Simulation summary

compound & space group & case & theory & remark & result \\
\hline
zincblende AlN with 25% Cr cation substitution & - & zero external stress, random alloy modelled by one Al36Cr12N48 SQS & r2SCAN meta-GGA & not checked against measurements; an electronic state is unsure & a-axis lattice parameter 4.402 Å \\
monoclinic HfO2 & P21/c & interstitial C, net spin 0 μB at charge 0 and 1 μB at charge -1, in a metastable form at charge 0 & r2SCAN meta-GGA & one charge is never the lowest (negative U); the host also self-traps holes; such barriers missed their lab check, and real ones can be far lower & classical barrier to hole trapping by the defect in charge state -1, from configuration-coordinate curves 0.60 eV; Marcus activation energy for hole capture by the defect in charge state -1 0.41 eV \\
AlN & P63mc & recoiling N atom, wurtzite structure, bonded to 4 Al, 192-atom cell at 0 K, kicked along [0.19 0.81 -1 0.17], 14° from pointing at a bonded neighbour, on a line that passes 0.4 Å from the Al atom 1.8 Å ahead & r2SCAN molecular dynamics & - & max. PKA displacement (E_PKA = 35.7 eV) 2.31 Å; max. PKA displacement (E_PKA = 42.8 eV) 2.64 Å; max. PKA displacement (E_PKA = 51.4 eV) 2.45 Å; max. PKA displacement (E_PKA = 56.3 eV) 2.67 Å; max. PKA displacement (E_PKA = 61.6 eV) 4.17 Å \\
the reaction Al(CH3)2* → Al(CH3)* + CH3* on Al-terminated θ-CuAl2(001) & - & - & optB88-vdW//rev-vdW-DF2 & the same calculation in rev-vdW-DF2 missed its lab check & reaction barrier measured from the adsorbed reactant 0.06 eV \\
2H-MoTe2 & P63/mmc & Hf on Mo's site & HSE06 hybrid DFT & spin-orbit coupling matters here, and is left out; less sure for a partly filled d or f shell & transition level ε(0/−1) measured from the VBM 0.33 eV; transition level ε(0/−1) measured down from the CBM 0.88 eV; transition level ε(−1/−2) measured from the VBM 0.68 eV; transition level ε(−1/−2) measured down from the CBM 0.53 eV \\
BH overlayer on Cu(111) & - & 0.9 nm² surface supercell & optB88-vdW//rev-vdW-DF2 & - & average formation energy per adsorbed species at 1.1 per square nanometre, relative to BH3 and H2 in the gas phase -0.20 eV; average formation energy per adsorbed species at 6.7 per square nanometre, relative to BH3 and H2 in the gas phase -0.92 eV; average formation energy per adsorbed species at 11.1 per square nanometre, relative to BH3 and H2 in the gas phase -0.94 eV; average formation energy per adsorbed species at 15.5 per square nanometre, relative to BH3 and H2 in the gas phase -0.87 eV; average formation energy per adsorbed species at 18.9 per square nanometre, relative to BH3 and H2 in the gas phase -0.81 eV \\
amorphous SiO2 film surface with an areal OH density of 4.1/nm² & - & reaction O-H* + Hf(NMe2)4 → O-Hf(NMe2)3* + HNMe2 (Hf(NMe2)4 = tetrakis(dimethylamido)hafnium) at a full inhibitor layer of 2,2,6,6-tetramethyl-3,5-heptanedione (enol) (bound by Hthd + OH* → C11H19O2* + H2O; 1.4 per nm²), less one molecule per cell,, 1.45 nm² supercell, gas pressure 10 Pa & transition-state theory on HSE06-D3(BJ)//r2SCAN+rVV10 & not checked against measurements; from a constrained structure, not a true saddle; one patch of a glass that a learned potential made; the slab has a lower form; with estimated vibrations & Arrhenius activation energy referenced to the adsorbed state at 250 °C 0.18 eV; log10 k_fwd (k_fwd in s⁻¹, adsorbed reactant) at 250 °C 11.4; log10 γ (γ = reaction probability per collision) at 250 °C -0.9 \\
Ge(110) slab with H atoms on the remaining surface sites & - & band of the As-H stretch of AsH2 bonded to Ge (2 modes per cell) at the reacting site after the step AsH3(g) → AsH2* + H* (at two bonded surface atoms (bare Ge and bare Ge)), 1.4 nm² supercell & r2SCAN+rVV10 & the product may have lower forms & average interatomic distance in the bonds that stretch 1.520 Å; Cartesian force constant of the bonded pair projected onto the bond axis 16.8 eV/Å² \\